Computed values

formula; symmetry; functional; remark; energy measured from that of the P4mm ordering with an unlike-pair fraction of 17% [meV per atom]
Ti2Nb2WRu3; I4mm; MS-PBEl; doubtful: it includes the strain energy of another functional's geometry; -19.18